Compound  Symmetry  Case  Theory  Remark  Substitution energy [eV]
Y-Ni-Al compound YNiAl  P31m  Li-for-Ni substitution (9-fold site), sublattice concentration 1/9  GGA-PBEsol  -  1.32
α-Pb3V2O8  C2  Al substituting for Pb (8-fold site), 1 in 6  GGA-PBEsol  -  -1.35
ordered PdSi$_{0.5}$Ge$_{0.5}$  Pmc2$_1$  Al-for-Si substitution, sublattice concentration 1/8  GGA-PBEsol  -  -0.57
molybdenum vanadium sulfide (Mo$_3$VS$_8$)  Pmm2  Re-for-Mo substitution (site 1 of 3), sublattice concentration 1/6  vdW-DF-cx  doubtful: it includes the strain energy of another functional's geometry  1.27
BaSrTi2O6  Amm2  Ta substituting for Ti, 1 in 6  GGA-PBE  doubtful: it includes the strain energy of another functional's geometry  0.61
CaMg3H8  Immm  Au substituting for Mg (site 1 of 2), 1 in 6  GGA-PBEsol  doubtful: it relaxed to a cell whose proportions differ from the given one's by over 8%  2.43
D019 yttrium trialuminide  -  Ga-for-Al substitution, sublattice concentration 1/18  GGA-PBEsol  -  -0.21
ordered CdSe$_{0.25}$Te$_{0.75}$  Pmm2  Cl-for-Se substitution, sublattice concentration 1/4  MACE-MPA-0 (machine-learned potential)  -  -0.02
Ga$_2$NP  P3m1  Te-for-P substitution, sublattice concentration 1/9  r²SCAN  -  1.76
In5AlN6  Cm  Sn substituting for In (site 4 of 5), 1 in 15  PW91  doubtful: it includes the strain energy of another functional's geometry  0.48
Lu-Au-Al compound LuAu$_3$Al$_7$  R$\bar{3}$c  Li-for-Au substitution, sublattice concentration 1/12  PET-OMat-S (machine-learned potential)  -  1.86
ordered Ga$_{0.75}$Al$_{0.25}$As  P$\bar{4}$m2  Hg-for-Ga substitution (site 2 of 2), +1% (001) epitaxial strain, dopant fraction 1/12  PBE+D3(BJ)  doubtful: it includes the strain energy of another functional's geometry  1.54
ordered CdS$_{0.75}$Se$_{0.25}$  R$\bar{3}$m  Br-for-S substitution (site 2 of 2), sublattice concentration 1/12  GGA-PBE  doubtful: it includes the strain energy of another functional's geometry  -0.31
ordered NbAs$_{0.75}$P$_{0.25}$  C2  C-for-As substitution (site 2 of 2), sublattice concentration 1/12  PET-OMat-S (machine-learned potential)  -  1.77
Sn$_2$SbCl  R$\bar{3}$m  Br-for-Cl substitution, sublattice concentration 1/7  MACE-MPA-0 (machine-learned potential)  -  0.18
AlGa$_2$As$_2$Sb  P3m1  Te-for-As substitution (next to 3 Al and 1 Ga), sublattice concentration 1/8  LDA  doubtful: it includes the strain energy of another functional's geometry  0.75
manganese bismuth telluride (MnBi$_2$Te$_4$)  -  Ge-for-Mn substitution in a sheet, sublattice concentration 1/4  LDA  doubtful: it includes the strain energy of another functional's geometry  -0.89
Nb$_6$AsP$_5$  Cm  Zr-for-Nb substitution (site 4 of 6), sublattice concentration 1/18  PET-OMat-S (machine-learned potential)  -  -0.52
ordered Sc$_{0.25}$Al$_{0.25}$In$_{0.5}$N  P2/m  Cd-for-In substitution (site 2 of 2), (001) biaxial strain ε$_∥$ = -1% (ordered-cell indexing), 1 of 8 sublattice sites  r²SCAN  -  2.02
WSiGe  Pmmn  Al-for-Ge substitution, sublattice concentration 1/8  GGA-PBE  -  -0.68
Pt-Ga compound Pt$_5$Ga$_3$  Cmmm  Zn-for-Ga substitution (next to 2 Ga and 10 Pt), sublattice concentration 1/12  MACE-MPA-0 (machine-learned potential)  -  0.12
ordered W$_{0.5}$Mo$_{0.5}$SSe  P3m1  Te-for-S substitution (next to 3 Mo), sublattice concentration 1/8  PBE+D3(BJ)  -  1.13
cobalt platinum silicide (CoPtSi$_4$)  R$\bar{3}$m  Fe-for-Co substitution, sublattice concentration 1/4  GGA-PBE  -  0.30
dipotassium selenide  I4/mmm  Cl-for-Se substitution, +1.5% (001) epitaxial strain, dopant fraction 1/8  GGA-PBEsol  -  -0.06